DFT results

Calculations on RbAsTe<sub>2</sub> (space group No. 166) with DFT (r2SCAN) yield a formation energy of -0.45 eV/atom.